Simulation summary

[HSE06 ΔSCF on r2SCAN geometries] α-quartz silica (P3221), carbon dopant on an oxygen site, charge +2, atom: Si with 3 O at 1.57 to 1.78 Å and 1 C at 1.93 Å, part of the defect (remark: such values missed their lab check; the frozen core may make Si's shifts 10 to 20% too large): ΔEB(Si 2p) relative to the perfect crystal = 2.39 eV
[r2SCAN+rVV10] one In atom on free-standing graphene with a Stone-Wales defect, where it lands (remark: the atom heals the defect; the spin state depends on the k-mesh): Hirshfeld magnetic moment of In = 0.08 μ_B, total spin moment of the cell = 0 μ_B
[r2SCAN] amorphous-phase InGaZnO4, O atom (bonded to 2 Ga and 1 Zn; 3.84 Å from the defect) at an O vacancy holding two H (charge +2; as one H on metal and a hydroxyl; the missing O was bonded to 2 Ga and 1 Zn; nearest metals Ga at 1.8 Å, Ga at 1.9 Å, Zn at 2.5 Å, Zn at 3.9 Å and Ga at 3.9 Å) (remark: not checked against measurements; a learned potential made the glass; without the cell's charged background, about 0.2 eV higher per unit of positive charge; with the core hole its sign may differ): initial-state contribution to the O 1s binding energy shift from the average over O atoms in the defect-free film = 0.39 eV, initial-state contribution to the O 1s binding energy shift, referenced to the same atom with no defect present = -0.30 eV
[PBEsol] isolated Ru adatom on Mo(110) whose top layer contains Mn at a fraction of 1/4 (remark: the added element's arrangement is assumed): minimum adatom–Mo distance at the TS of the lowest-barrier hop = 2.28 Å, transition-state height above the clean surface's topmost atom, for the lowest-barrier hop = 1.79 Å, QTAIM (Bader) charge at the saddle point of the lowest-barrier hop = -0.50 e, absolute Hirshfeld spin moment of the adatom at the saddle point of the easiest hop = 0.09 μ_B
[harmonic transition-state theory on rev-vdW-DF2] SiBrI2* → SiI2* + Br* on the Si-terminated tetragonal MoSi2(112) surface (remark: this method missed its lab check on barriers; a pose with a barely broken bond is lower; the surface itself rearranges): log10 of the reverse reaction rate per site in s⁻¹ at unit coverages and 300 °C = 4.2
[r2SCAN+rVV10] Se_Pd substitutional impurity in unsupported 2D penta-PdSe2 (remark: such values missed their lab check): charge-state transition level (+1/0) referenced to the VBM = -0.29 eV, charge-state transition level (+1/0) under the CBM = 1.90 eV, ε(+1/0) − E_vac = -5.90 eV, charge-state transition level (0/-1) referenced to the VBM = 1.97 eV, charge-state transition level (0/-1) under the CBM = -0.36 eV, ε(0/-1) − E_vac = -3.64 eV
[r2SCAN+rVV10] adsorbate-free rutile SnO2(110), etch step CHF3(g) → CF2 (near the surface, with no covalent bond to it) + F (on 1 Sn) + H (on 1 O) (CHF3 breaking its C-F bond), 1.29 nm² cell (remark: sensitive to the slab's thickness; charges from the smooth valence density): transition-state Bader charge q of the reacting tin atom = 2.60 e, transition-state Bader charge q of the reacting oxygen atom = -1.27 e, transition-state Bader charge q of the reacting carbon atom = 1.44 e, transition-state Bader charge q of the reacting fluorine atom = -0.69 e
[optB88-vdW//rev-vdW-DF2] reaction 21 AlH3(N(CH3)3)(g) + 2 RhF6(g) → Rh2Al9(s) + 12 AlF(g) + 21 N(CH3)3(g) + 63/2 H2(g) (remark: this method missed its lab check, putting depositions too far uphill): reaction energy without zero-point or thermal corrections = -16.74 eV, thermodynamic driving force as ΔG of reaction at 200 °C, each gas at 1 bar = -43.94 eV, thermodynamic driving force as ΔG of reaction at 300 °C, each gas at 1 bar = -49.22 eV, thermodynamic driving force as ΔG of reaction at 400 °C, each gas at 1 bar = -54.51 eV
[LDA] 4-formula-unit SrTiO3 perovskite supercell with 1 Zr substituted for Ti, (001) film clamped to the lattice of SrRuO3, space group P1, pseudocubic axes a ≤ b (remark: the same calculation in r2SCAN+rVV10 missed its lab check; functionals give different space groups; for one orientation of the dopants; the cell is polar, so this may be a frozen ferroelectric's response; r2SCAN+rVV10 missed a lab check of how strain shifts anatase's soft mode; omits the quantum motion that keeps real SrTiO3 non-polar): soft-mode frequency along the a axis = 85 cm⁻¹, frequency of the soft mode polarized along b = 37 cm⁻¹, ω_soft (E ∥ c) = 170 cm⁻¹, fraction of the a-axis ionic permittivity due to the soft mode = 0.39, fractional soft-mode contribution to ε_ion along b = 0.12, ratio of the soft-mode dielectric strength to the ionic permittivity along c = 0.16
[rev-vdW-DF2] elementary step CHNC(CH3)NC* → CNC(CH3)NC* + H* at the Co/Si-terminated (100) surface of CoSi (remark: this method missed its lab check): energy barrier for the surface reaction from the adsorbed initial state = 0.77 eV
[r2SCAN] amorphous In-Ga-Zn oxide (In:Ga:Zn = 3:1:2), O atom (bonded to 3 In and 1 Zn; 3.34 Å from the defect) at an O vacancy holding one H (charge +1; as H on metal; the missing O was bonded to 4 In; nearest metals In at 2.1 Å, In at 2.3 Å, In at 2.3 Å, In at 2.5 Å and Ga at 3.5 Å) (remark: not checked against measurements; a learned potential made the glass; without the cell's charged background, about 0.2 eV higher per unit of positive charge; with the core hole its sign may differ): initial-state contribution to the O 1s binding energy shift from the average over O atoms in the defect-free film = -0.36 eV, initial-state contribution to the O 1s binding energy shift, referenced to the same atom with no defect present = 0.03 eV
[LAK on r2SCAN geometries] Ge (Fd-3m) with B on 1.85% of the Ge sites (8.1×10²⁰ cm⁻³), periodic array of neutral dopants, at the undoped r2SCAN lattice, no spin-orbit coupling, conduction band edge taken at L (remark: the same calculation in HSE06 missed its lab check): Moss–Burstein shift from rigid-band doping of the pure host to the same hole concentration = 0.660 eV, optical effective mass m*_opt (undoped host, rigid bands, same hole concentration) = 0.303 mₑ, bare plasma frequency ωp of the pristine host under rigid-band p-type doping to the same carrier density = 1.92 eV
[r2SCAN with HSE06 band edges] 3C-silicon carbide (F-43m), interstitial aluminum atom, in the growth that favours it most, with chemical potentials relative to the elements of 0 eV for Al (remark: a lower state may be missing; not checked against measurements): defect formation energy of the +2 charge state for EF at the valence band edge = 2.73 eV
[HSE06] alpha-beryllium oxide, interstitial copper atom (remark: a lower state may be missing; the carriers may be the host's own; less sure for a partly filled d or f shell; the host's gap may be too narrow; this method missed its lab check): charge-state transition level (+2/+1) referenced to the VBM = 2.11 eV, charge-state transition level (+2/+1) under the CBM = 7.45 eV, charge-state transition level (+1/-1) referenced to the VBM = 7.32 eV, charge-state transition level (+1/-1) under the CBM = 2.24 eV
[ωB97M-V//r2SCAN+rVV10] amorphous Al2O3 with 7.2 OH per nm², trichloro(propyl)silane adsorbed, 1.11 nm² cell (remark: not checked against measurements; includes a surface proton's move; one patch of a glass that a learned potential made; the slab has a lower form): non-dissociative adsorption energy (negative if bound) = -1.09 eV
[r2SCAN+rVV10] Hf0.5Zr0.5O2 (polar orthorhombic Pca2₁) doped with La on 6.25% of the cation sublattice and charge-balanced by vacancies on 1.56% of O sites, (001) film at +3% biaxial strain, one quasi-random Hf15Zr15La2O63 cell: O effective coordination number = 3.1, mean bond length around O = 2.150 Å